At the HSE06 level, a chlorine substitutional on nitrogen (Cl$_{N}$) in AlN (aluminum nitride) (charge -1, spin 1/2, about Cs symmetry, nucleus: Al with 3 N at 1.89 to 1.99 Å and 1 Cl at 2.31 Å, with the most spin) shows a ²⁷Al C$_{Q}$ of 6.25 MHz, an EFG asymmetry (V$_{xx}$ − V$_{yy}$)/V$_{zz}$ of 0.82, an atomic spin population (Voronoi partitioning) of 0.235 electrons, a s-orbital spin population in the atom's PAW sphere of 0.008 electrons, a local p-channel spin population (PAW-sphere projection) of 0.041 electrons and an atomic d spin population ρ$_{d}$ (PAW sphere) of 0.022 electrons.

At the PBEsol on HSE06 geometries level, a nitrogen substitutional on oxygen paired with a vacant aluminum site (N$_{O}$–Va$_{Al}$) in corundum (aluminum oxide) (charge -1, spin 1/2, about C1 symmetry, nucleus: Al with 6 O at 1.84 to 1.96 Å, 2.72 Å from the atom with the most spin) shows a ²⁷Al C$_{Q}$ of 3.31 MHz and an atomic spin population (Voronoi partitioning) of 0.011 electrons.